Calculated properties

| formula | symmetry | case | method | remark | result |
|---|---|---|---|---|---|
| gas-phase dipolar dissociation e⁻ + Ni(CO)3(NH3) → Ni(CO)3⁻ + NH3⁺ + e⁻ | - | - | r2SCAN-D4//ωB97X-D3(BJ) | not checked against measurements | thermochemical threshold at 0 K 9.25 eV |
| diamond(111) with each topmost C atom bonded to one H atom | - | band of the Mo-Cl stretch of Cl bonded to Mo (mixed with the skeletal bend at Mo bonded to C, Cl and two O; one mode per cell) at the reacting site after the step C-H* + MoO2Cl2 → C-MoO2Cl* + HCl, slab model with a cell area of 0.9 nm² | r2SCAN+rVV10 | not checked against measurements; the product may have lower forms | per-cell infrared absorption intensity for light polarized normal to the surface 11 km/mol |
| Zn grown pseudomorphically on Ir(111) | - | 3 ML | r2SCAN+rVV10 | - | work function, φ 4.41 eV; shortest interfacial bond length to substrate Ir 2.64 angstrom; q_Bader per atom (first layer) 0.23 e; magnitude of the topmost atomic layer's Hirshfeld magnetic moment per atom (spin only) 0.00 μB |
| AlN | - | Mo_i, uncharged defects, concentration 1×10^20 cm^-3 | r2SCAN + T-matrix and Boltzmann transport | this method missed its lab check | mean defect-induced phonon scattering rate at 2 THz 1.8 ns⁻¹; mean defect-induced phonon scattering rate at 3 THz 11 ns⁻¹; mean defect-induced phonon scattering rate at 4 THz 40 ns⁻¹; mean defect-induced phonon scattering rate at 6 THz 160 ns⁻¹; mean defect-induced phonon scattering rate at 8 THz 170 ns⁻¹; mean defect-induced phonon scattering rate at 12 THz 220 ns⁻¹ |
| CoCl2(10-14) | - | reaction Co(C2H5)* + Cl* → Co vacancy + CoCl(C2H5)(g) at a top Co atom (originally bonded to 5 Cl), in-plane supercell area: 1.49 nm2 | r2SCAN+rVV10 | not checked against measurements; another spin state is close in energy; its electronic state is in doubt | etch product desorption energy 2.38 eV |
| amorphous oxide of In and Ga in the atomic ratio 1:1 | - | O atom (bonded to 3 In and 1 Ga at 1.88 to 2.36 Å), undefected host, quenched structure no. 3 | HSE06 on r2SCAN geometries | such values missed their lab check; a learned potential made the glass | C_Q(¹⁷O) -2.26 MHz |
| amorphous multicomponent oxide with In, Ga and Zn cations in a mole ratio of 3:2:1 | - | O atom (neighbours Ga at 2.04 Å (which has 5 O), In at 2.06 Å (6 O), In at 2.15 Å (6 O), In at 2.27 Å (5 O); 2.95 Å from the defect) at an O vacancy (charge +1; the missing O was bonded to 2 In and 2 Ga; nearest metals In at 2.1 Å, Ga at 2.3 Å, In at 2.3 Å, Ga at 2.4 Å and In at 3.0 Å) | r2SCAN | not checked against measurements; a learned potential made the glass; it may ionize in a larger cell; this form is never the stable one in HSE06 | oxygen-17 isotropic hyperfine coupling (HFC) -57.1 MHz; ¹⁷O hyperfine coupling Axx (smallest-magnitude principal value) -52.0 MHz; intermediate-magnitude ¹⁷O A-tensor principal component -52.5 MHz; oxygen-17 principal hyperfine parameter A of largest magnitude -66.8 MHz |
| reaction Ru(C2H5)Cp(CO)* → RuCp(CO)* + C2H5* on Ru(10-11) | - | - | harmonic transition-state theory on RPBE//rev-vdW-DF2 | the barrier may be far too high, as the path may not begin at the reactant's lowest pose; the path may not begin at the reactant's pose | base-10 logarithm of the per-site reverse rate constant in s⁻¹ at 300 °C and unit coverages -3.3 |
| freestanding ZrO2 membrane with (001) faces and 12 cation layers, derived from the tetragonal P42/nmc polymorph | - | Miller indices referred to a 3.6 × 3.6 × 5.2 Å cell, clean surface | r2SCAN+rVV10 | this method missed its lab check | relative change in interlayer spacing from the bulk value for cation layers 1 and 2 (layer 1 at the surface, mean of the two faces) 1.7 %; relative change in interlayer spacing from the bulk value for cation layers 2 and 3 (layer 1 at the surface, mean of the two faces) 0.9 %; relative change in interlayer spacing from the bulk value for cation layers 3 and 4 (layer 1 at the surface, mean of the two faces) 0.4 %; relative change in interlayer spacing from the bulk value for cation layers 4 and 5 (layer 1 at the surface, mean of the two faces) 0.3 %; relative change in interlayer spacing from the bulk value for cation layers 5 and 6 (layer 1 at the surface, mean of the two faces) 0.2 %; relative change in interlayer spacing from the bulk value for cation layers 6 and 7 (layer 1 at the surface, mean of the two faces) 0.2 % |
| cyclo[CH(SiH)CHCHCHCH]* -> cyclo[CH(Si)CHCHCHCH]* + H* on Si-terminated NiSi2(111) | - | - | RPBE//rev-vdW-DF2 | not checked against measurements | reaction energy E_rxn, non-interacting separate adsorbates 0.11 eV |
| gaseous VOCl3 | - | name: trichlorooxovanadium | ωB97M-V//ωB97X-D3(BJ) | - | Cl 3p character of the vertically ionized orbital 100 %; root-mean-square (RMS) radius of the orbital from which the electron is removed in vertical ionization 2.3 angstrom |
| gas-phase reaction SnCl3(NMe2) → SnCl2(NMe2) + Cl | - | - | r2SCAN-D4//PBE0-D3(BJ) | - | bond-breaking enthalpy at 298 K 307.8 kJ mol⁻¹ |
| amorphous oxide of In and Ga in the atomic ratio 1:2 | - | O atom (bonded to 3 In; to 3 In and 1 Ga without the defect; 3.22 Å from the defect) at interstitial H (charge -1; as a hydroxyl; nearest metals Ga at 2.5 Å, In at 2.6 Å, Ga at 2.7 Å, In at 2.7 Å and In at 3.5 Å) | r2SCAN | such values missed their lab check; a learned potential made the glass; metals trap two of the electrons, and in HSE06 such forms are almost never as stable as charge +1; includes a lasting rearrangement of the glass | C_Q(¹⁷O) 3.29 MHz; asymmetry ηQ of the quadrupole coupling tensor 0.32 |
| gas-phase reaction HfF(OMe)3 → Hf(OMe)3 + F | - | - | a collision-limit estimate on ωB97M(2)//PBE0-D3(BJ) | not checked against measurements | maximum possible log10 k∞ at 200 °C, k∞ in s⁻¹ -53.5; maximum possible log10 k∞ at 300 °C, k∞ in s⁻¹ -40.8; maximum possible log10 k∞ at 400 °C, k∞ in s⁻¹ -31.9 |
| Si–N bond cleavage in Si(NH2)3-N(CH3)2 (a cluster model of SiCN) by F⁻ in aqueous solution | - | 1 M etchant, 3 more waters treated explicitly, associative channel | r2SCAN-D4/SMD//B3LYP-D4 | this method missed its lab check | Gibbs free energy of association of the separated reactants into the reactant complex at 25 °C 21.1 kJ mol⁻¹; ΔG‡(TS1) vs. separated reactants (Si–F formation, 25 °C) 64.7 kJ mol⁻¹; ΔG of the first intermediate (adduct) vs. separated reactants at 25 °C 44.5 kJ mol⁻¹; G(INT2, adduct) − G(separated reactants) at 25 °C 24.1 kJ mol⁻¹; ΔG(TS3, Si–N cleavage) vs. separated reactants at 25 °C 42.6 kJ mol⁻¹; Gibbs free energy of the product complex relative to the separated reactants at 25 °C -20.0 kJ mol⁻¹ |
| Al(Me-amd) adsorbed on Al-terminated θ-CuAl2(001) | - | Me-amd: N,N'-dimethylacetamidinate | rev-vdW-DF2 | - | adsorbate net charge from Bader charge analysis -1.93 e; work function change upon adsorption at one adsorbate per 1.46 nm² -0.44 eV; highest unscaled harmonic adsorbate frequency ω_max 3002 cm-1 |
| hydrogenation of hfac* by H2O* to hfacH* and OH* on Cu(111) | - | Hhfac: hexafluoroacetylacetone (enol), hfac: hexafluoroacetylacetonate | harmonic transition-state theory on RPBE//rev-vdW-DF2 | a lower minimum lies just before the saddle | log₁₀(k1/s⁻¹), forward step, per site with θ = 1 for each adsorbed reactant, T = 200 °C 0.4; log₁₀(k1/s⁻¹), forward step, per site with θ = 1 for each adsorbed reactant, T = 300 °C 2.1; log₁₀(k1/s⁻¹), forward step, per site with θ = 1 for each adsorbed reactant, T = 400 °C 3.3 |
| Ge | - | He_i diffusion, path: the lowest for long-range travel, charge 0 | r2SCAN | - | Em 0.62 eV |
| gaseous Se(SiMe3)F⁻ | - | doublet, rearranged, anion of: fluoro(trimethylsilyl)selenium | ωB97X-D3(BJ) | - | Se–Si interatomic distance 2.368 angstrom; Se–F interatomic distance 2.764 angstrom |
| three-coordinated Si dangling-bond site (neighbours: two Si, one O) near the interface of La-doped HfO2/SiO2 on a Si(001) substrate | - | 0.5 Å below the upper SiO2/Si(001) interface (interface 1), in the Si | HISS | one site in one model; shallow levels aren't counted | stable charge state q for EF = EV (Si) 1 e; equilibrium defect charge for the Fermi level at EC of Si 0.00 e |
| low-density non-crystalline InGaZnO4 (mass density 5.24 g/cm³) | - | O atom (neighbours Zn at 1.90 Å (which has 4 O), In at 2.08 Å (4 O), Zn at 2.16 Å (4 O), In at 2.23 Å (5 O); 3.98 Å from the defect) at an O vacancy (charge +2; the missing O was bonded to 3 In and 1 Zn; nearest metals In at 2.4 Å, In at 2.6 Å, Zn at 2.8 Å, In at 3.2 Å and Zn at 3.3 Å), spectral broadening 1 eV, measured ZnO peak used as the energy calibration standard | LAK with a full core hole on r2SCAN geometries | not checked against measurements; a learned potential made the glass; includes a lasting rearrangement of the glass | maximum cross-section σ_max of the 1st of 3 O K-edge absorption peaks 0.97 Mb; O K-edge XAS peak cross-section (peak 2 of 3) 0.78 Mb; O K-edge absorption cross section at the 3rd of 3 peaks 0.34 Mb |
| polar orthorhombic (Pca21) ZrO2 with Y on 6.25% of the cation sites and compensating vacancies on 1.56% of the O sites | - | (001) film at -3% biaxial strain, one quasi-random Zr30Y2O63 cell, single domain, axis 1 the long one and 3 along the polarization as counted from fluorite | LDA | not checked against measurements | 31 component of the piezoelectric stress tensor e 0.39 C m⁻²; 32 component of the piezoelectric stress tensor e -2.30 C m⁻²; 15 component of the piezoelectric stress tensor e 0.19 C m⁻²; 24 component of the piezoelectric stress tensor e 1.02 C m⁻² |
| cleavage of the SF5–F bond in gas-phase SF6 | - | - | ωB97M-V//ωB97X-D3(BJ) | not checked against measurements | bond dissociation energy (BDE) at 0 K 4.37 eV |
| the gas-phase reaction As(NiPr2)3 → AsH(NiPr2)2 + iPrN=CMe2 | - | - | r2SCAN-D4//PBE0-D3(BJ) | not checked against measurements | reaction enthalpy ΔHr at T = 298 K 42.3 kJ mol⁻¹ |
| Pt(cyclo[C(CH2)CHCHCHCH]) adsorbed on Si-terminated PtSi(011) (axes b < a < c) | - | - | RPBE//rev-vdW-DF2 | the same calculation in rev-vdW-DF2 missed its lab check | E_f [reference phases: Pt(s), CH4(g), H2(g)] 6.71 eV |
| gas-phase reaction SiMe3(NC4H8) + HF → SiMe3F + pyrrolidine | - | NC4H8: pyrrolidino | CCSD(T)//PBE0-D3(BJ) | not checked against measurements | reaction enthalpy ΔHr at T = 298 K -85.9 kJ mol⁻¹ |
| amorphous In-Zn oxide (In:Zn = 1:3) | - | O atom (neighbours Zn at 1.90 Å (which has 4 O), Zn at 2.04 Å (4 O), In at 2.14 Å (5 O), In at 2.19 Å (6 O)), defect-free, quenched sample 2, 1 eV broadening, energy scale calibrated to ZnO's measured peak | r2SCAN with a full core hole | not checked against measurements; a learned potential made the glass | maximum cross-section σ_max of the 1st of 3 O K-edge absorption peaks 0.84 Mb; O K-edge XAS peak cross-section (peak 2 of 3) 1.01 Mb; O K-edge absorption cross section at the 3rd of 3 peaks 0.38 Mb |
| 3C-SiC | - | N_C–Vac_C center, most stable configuration of each charge state | HSE06 | not checked against measurements | formation energy relative to the unstrained crystal at -1.5% hydrostatic volume strain, defect charge 0 -69 meV; formation energy relative to the unstrained crystal at +1.5% hydrostatic volume strain, defect charge 0 56 meV; change in defect formation energy at -1% strain under uniaxial stress along [110] for charge state 0, most favorable orientation -189 meV; change in defect formation energy at +1% strain under uniaxial stress along [110] for charge state 0, most favorable orientation -110 meV |
| amorphous Si2N2O functionalized with NH2 at 1.7/nm², OH at 3.4/nm² and NH at 3.4/nm² | - | reaction O-H* + SiCl4 → O-SiCl3* + HCl, 1.18 nm² periodic slab model | optB88-vdW//r2SCAN+rVV10 | not checked against measurements; its edge-sharing tetrahedra may be unusually reactive; one patch of a glass that a learned potential made; the slab has a lower form | final-state energy with products adsorbed, relative to reactants at infinite separation -0.70 eV; net reaction energy with reactants and products at infinite separation -0.69 eV; byproduct desorption energy, E_des 0.01 eV |
| Al4Ca | I4/mmm | Ca-rich by 0.2 at.% | PBEsol + dilute-defect thermodynamics | the same calculation in r2SCAN missed its lab check on diffusion in compounds; a lower path may exist | effective activation energy of Ca interstitial diffusion along the c axis at 300 °C (formation + migration) 3.40 eV |
| hexagonal La2O3 | - | La-vacancy-assisted migration of La-site Y, path: the lowest for long-range travel within one plane, charge -3 | r2SCAN | a rival form or path lies close; an unconfirmed saddle; not checked against measurements | migration volume ΔVm = ∂Em/∂P 7.4 Å3; strain derivative of the migration barrier for biaxial strain in the (001) plane (tensile positive) 98 meV/%; (∂Em/∂ε)_min over orientations, uniaxial stress along [100], tension positive -14 meV/%; upper limit over orientations of the slope of hopping barrier versus tensile strain, uniaxial loading along [100] 35 meV/% |
| the Al vacancy on fcc Al(331) | - | in a larger cell of 135 sites, ideal cut | RPBE | not checked against measurements | E_f (relative to bulk) 0.08 eV |